First-principles data

[SG4] Fe1 V2 W1 (Fm-3m): bulk modulus B = 255 GPa
[DFT-PBEsol] Au1 Bi1 Sr1 (F-43m): bulk modulus B = 52 GPa
[vdW-DF2] O2 Sn3 Sr9 (P-3m1), point defect Sb(Sn) (site 2 of 2), 1/6 substitution (remark: doubtful: it includes the strain energy of another functional's geometry): ΔE_sub = -0.36 eV
[r2SCAN+SOC] Ba2 I1 P1 (R-3m), (11-20) surface, 7.0 Å thick layer (remark: doubtful: it includes the strain energy of another functional's geometry): γ_surf = 0.60 J/m2
[HSE12s] Mo1 Ru2, (0001)-cut slab, thickness of about 13 Å, with substitution of the outermost Ru by Ni: average DOS within approximately ±0.2 eV of the Fermi level = 0.594 states/eV per atom
[SevenNet-l3i5 (machine-learned potential)] Bi2 Ga1 Hf6 (P-62m) (remark: doubtful: it relaxed to a cell whose proportions differ from the given one's by over 8%): lowest Γ-point phonon frequency excluding acoustic modes (imaginary reported as negative) = 50.86 cm⁻¹
[DFT-PBEsol] Cu1 Pt1 Sb1 (Cmce): average DOS within approximately ±0.4 eV of the Fermi level = 0.376 states/eV per atom
[DFT-HSE06] Fe3 Ni1 Pt2 (P4/mmm), (1 1 0) surface, 7.5 Å thick layer: magnetization M = 1.89 μ_B/atom
[optB88-vdW] HfZr3N4 (C2/m) (remark: doubtful: it includes the strain energy of another functional's geometry): formation energy = -2.01 eV atom⁻¹
[DFT-PBEsol] Ba2 Bi1 O6 Os1 (R-3), point defect S(O), 1/18 substitution (remark: not the ground state; doubtful: two programs disagree under PBEsol): ΔE_sub = 2.40 eV
[DFT-PBEsol] Cd2Sn2As3Sb (C2), neutral Sn-on-Sb antisite, 32-atom cell, from the pure elements: formation energy = 0.58 eV
[MACE-MPA-0 (machine-learned potential)] Be1 Ge2 N4 Zn1 (I-4), point defect Ga(Ge) (site 2 of 2), 1/10 substitution: ΔE_sub = -0.19 eV
[DFT-PBEsol] Ge4 Ni1 Ru3 Sr2 (C222) (remark: doubtful: it relaxed to a cell whose proportions differ from the given one's by over 8%): formation energy = -0.52 eV atom⁻¹
[DFT (LDA)] ScRhNiZn (F-43m), neutral Rh-on-Sc antisite, 32-atom cell, from the pure elements (remark: doubtful: it includes the strain energy of another functional's geometry): formation energy = 2.41 eV
[DFT-PBEsol] Cs4AgI3 (Cmmm), Cu substituting for Ag, 1 in 4: computed largest energy gap near the Fermi level = 2.259 eV, computed energy separation between the highest filled and lowest empty states = 2.259 eV
[BEEF-vdW] Cr1 Cu1 F4 Mn2 O4 (Immm) (remark: doubtful: it includes the strain energy of another functional's geometry): enthalpy of mixing ΔH_mix from the Cmmm end members CuMnO2F2 and CrMnO2F2 = 8.013 meV per atom